Simulation summary

Task: estimate the r2SCAN result for phosphorus substituting for aluminum at the Σ7 (321)[1̄11] symmetric tilt grain boundary in CsCl-type RuAl (solute swapped for an Al atom 2.3 Å from the plane of the boundary, one per 1.00 nm² of boundary area) (remark: not checked against measurements).
Answer: E_seg relative to a substitutional site in bulk RuAl (negative if bound) -0.07 eV